Computed values

Calculations on Ba3LaLu2ScO9 in I4mm with HSE06 yield a computed VBM–CBM gap of 3.73 eV.

Calculations on the (211) face of Tl8Al6Si6O24ClF in P23 with r2SCAN (remark: may be polar) yield a surface energy of 1.09 J/m².